{"compound": "Sc5Au4In", "space_group": "P4/mmm", "method": "DFT (r2SCAN)", "mean Sc Bader volume [Å^3]": 11.4, "mean Au Bader volume [Å^3]": 28.1, "mean In Bader volume [Å^3]": 30.6}
{"compound": "RuRh₂", "space_group": "I4/mmm, #139", "method": "DFT (r2SCAN)", "mean Ru Bader volume [Å^3]": 13.2, "mean Rh Bader volume [Å^3]": 13.9}
{"compound": "Gd₃CCl₃", "space_group": "I4₁32, #214", "method": "DFT (r2SCAN)", "mean Gd Bader volume [Å^3]": 17.8, "mean C Bader volume [Å^3]": 19.6, "mean Cl Bader volume [Å^3]": 27.9}
{"compound": "AgAlTeSe", "space_group": "Cc", "method": "r2SCAN+rVV10", "mean Ag Bader volume [Å^3]": 24.0, "mean Al Bader volume [Å^3]": 7.3, "mean Te Bader volume [Å^3]": 42.5, "mean Se Bader volume [Å^3]": 34.8}
{"compound": "Ba₃La₂Ti₂Nb₂O₁₅", "space_group": "P3̄m1, #164", "method": "DFT (r2SCAN)", "mean Ba Bader volume [Å^3]": 21.1, "mean La Bader volume [Å^3]": 18.3, "mean Ti Bader volume [Å^3]": 6.8, "mean Nb Bader volume [Å^3]": 8.9, "mean O Bader volume [Å^3]": 12.7}
{"compound": "Ba₂Pd₅B₄", "space_group": "C2/m, #12", "method": "DFT (r2SCAN)", "mean Ba Bader volume [Å^3]": 24.1, "mean Pd Bader volume [Å^3]": 19.0, "mean B Bader volume [Å^3]": 9.3}
{"compound": "C₁₁H₁₁I₂N₅O₄", "space_group": "C2/c, #15", "method": "r2SCAN+rVV10", "mean C Bader volume [Å^3]": 7.3, "mean H Bader volume [Å^3]": 6.0, "mean O Bader volume [Å^3]": 18.6, "mean N Bader volume [Å^3]": 14.1, "mean I Bader volume [Å^3]": 39.4}
{"compound": "anorthite (CaAl₂Si₂O₈)", "space_group": "P1̄, #2", "method": "DFT (r2SCAN)", "mean Ca Bader volume [Å^3]": 12.8, "mean Al Bader volume [Å^3]": 3.5, "mean Si Bader volume [Å^3]": 2.8, "mean O Bader volume [Å^3]": 17.7}
{"compound": "Hf₂Fe₅B₄", "space_group": "Fmmm, #69", "method": "DFT (r2SCAN)", "mean Hf Bader volume [Å^3]": 12.4, "mean Fe Bader volume [Å^3]": 11.1, "mean B Bader volume [Å^3]": 9.2}
{"compound": "NpSbSe₄", "space_group": "C2/m, #12", "method": "r2SCAN+rVV10", "mean Np Bader volume [Å^3]": 20.1, "mean Sb Bader volume [Å^3]": 20.6, "mean Se Bader volume [Å^3]": 33.1}
{"compound": "U₄Os₇Ge₆", "space_group": "Im3̄m, #229", "method": "DFT (r2SCAN)", "mean U Bader volume [Å^3]": 17.9, "mean Os Bader volume [Å^3]": 18.4, "mean Ge Bader volume [Å^3]": 15.1}
{"compound": "Rb2PdCrS4", "space_group": "Fddd", "method": "r2SCAN+rVV10", "mean Rb Bader volume [Å^3]": 26.8, "mean Pd Bader volume [Å^3]": 20.3, "mean Cr Bader volume [Å^3]": 9.7, "mean S Bader volume [Å^3]": 30.5}